amorphous SiO2 with 4.1 OH per nm², band of the rock of CH3 bonded to Si (the highest in wavenumber of 3 such; 2 modes per cell) at the reacting site after the step O-H* + SiMe3(NEt2) → O-SiMe2(NEt2)* + CH4, 1.5 nm² cell by r²SCAN+rVV10 (remark: such values missed their lab check in r2SCAN+rVV10; one small patch, and a learned potential made the glass; the product may have lower forms) -> harmonic wavenumber of the lowest mode in the band 833 cm⁻¹, highest harmonic normal-mode frequency within the band 853 cm⁻¹, harmonic vibrational frequency for an electric field normal to the surface 848 cm⁻¹, harmonic IR band position for light polarized parallel to the surface 835 cm⁻¹